{"compound": "Bi6Te2S", "space_group": "P-3m1", "method": "r²SCAN+rVV10", "total magnetic moment per atom [μB per atom]": 0.00}
{"compound": "copper(II) tantalate (CuTa2O6)", "space_group": "Immm, #71", "method": "r²SCAN+U", "volume [Å3/atom]": 11.8}
{"compound": "Sc6SiSe5", "space_group": "C2/m", "method": "r²SCAN", "modulus of rigidity (G) [GPa]": 51, "tensile modulus [GPa]": 127}
{"compound": "HgCu2SiTeS3(11-1) surface", "space_group": "Cm, #8", "method": "r²SCAN", "remark": "may be polar", "surface energy [J m⁻²]": 0.41}